Calculated properties

crystal, system, method, remark, result
adsorbate-free W(110), "surface W atom (bonded to H and 10 W, and to 2 C of the adsorbate; 0.1 Å above the adsorbate-free surface's top heavy atom) beside reacted SiH2(NEt2)2 (split into C8H21N2Si (on W) and H (on W)), adsorption density 0.67 nm⁻²", r²SCAN ΔSCF on r²SCAN+rVV10 geometries, "its lab check passed, but had no case like this; other products may be lower", "W 4f7/2 binding energy (referenced to the Fermi level, calibrated to one measured line) 31.45 eV; W 4f7/2 relative binding energy (substrate line set to zero) 0.06 eV; initial-state part of BE(W 4f7/2) − BE(substrate W 4f7/2) 0.24 eV; core-hole screening contribution to the W 4f7/2 BE shift relative to the substrate signal -0.18 eV"
adsorbate-free Ir(111), "W atom (bonded to 5 Cl, and to 3 Ir of the surface) of intact adsorbed WCl5, adsorption density 0.98 nm⁻²", PBEsol ΔSCF on r²SCAN+rVV10 geometries, "its lab check passed, but had no case like this; its calibration, in a metal, may not carry over; about the mean of a spin-split line; less sure for a transition metal in a compound", "W 4f7/2 binding energy (referenced to the Fermi level, calibrated to one measured line) 32.38 eV"
(-111)-oriented monoclinic HfO2 after surface hydroxylation (2.3 × 10¹⁴ terminal and 2.3 × 10¹⁴ bridging OH groups/cm²), "W atom (in C5O5W; bonded to 5 C, and to O of the surface) of the adsorbed product of the step W(CO)6 → W(CO)5* + CO, adsorption density 0.76 nm⁻²", PBEsol ΔSCF on r²SCAN+rVV10 geometries, "its lab check passed, but had no case like this; its calibration, in a metal, may not carry over; the product may have lower forms; less sure for a transition metal in a compound", "W 4f7/2 binding energy (referenced to the vacuum level of the adsorbate-free surface, calibrated to one measured line) 36.71 eV"
NH-terminated TiN(111) (1 ML of NH on the sites of the next N layer), "W atom (in F5W; bonded to 5 F, and to N of the surface) of the adsorbed product of the step N-H* + WF6 → N-WF5* + HF, adsorption density 1.08 nm⁻²", r²SCAN ΔSCF on r²SCAN+rVV10 geometries, "its lab check passed, but had no case like this; an idealized termination; its calibration, in a metal, may not carry over; the product may have lower forms; less sure for a transition metal in a compound", "W 4f7/2 binding energy (referenced to the Fermi level, calibrated to one measured line) 34.49 eV"
"slab of orthorhombic Hf0.5Zr0.5O2 between the (001) faces of two tungsten electrodes, with a further 6.0 O atoms per square nanometre", W atom (bonded to 1 O at 2.29 Å and 11 W at 2.72 to 3.32 Å; 2.9 Å from the defect's centre; 1.4 Å into the electrode from the electrode's outer plane that the polarization points towards) at a W vacancy (in the electrode's outer plane that the polarization points towards) in a stack, LAK ΔSCF on r²SCAN geometries, "atoms' shifts narrowly missed their lab check; one small model of the interface; the stack has a lower, rebuilt form; includes a wider rearrangement of the stack; atoms move off their sites", "W 4f7/2 BE (vs. E_F, calibrated to one measured line) 31.30 eV; W 4f XPS peak shift on the binding-energy scale, measured from the mean position inside the defect-free electrode 0.27 eV"
clean (10-10)-oriented AlN surface, "W atom (in C6O5W; bonded to 6 C, and to Al of the surface) of reacted W(CO)6 (split into C6O5W (on Al and N) and O (on Al)), adsorption density 1.08 nm⁻²", HSE06 ΔSCF on r²SCAN+rVV10 geometries, "its lab check passed, but had no case like this; its calibration, in a metal, may not carry over; other products may be lower; less sure for a transition metal in a compound", "W 4f7/2 binding energy (referenced to the vacuum level of the adsorbate-free surface, calibrated to one measured line) 36.47 eV"